Calculated properties

B2 RhFe (Pm-3m) was studied in DFT (PBEsol), where its magnetization M equals 2.10 Bohr magnetons per atom. Measurements on it find a saturation moment per atom of 1.85 μB (CsCl-type, polycrystal, 52.0 at.% Rh; high-temperature ferromagnetic phase, extrapolated to 0 K, magnetization).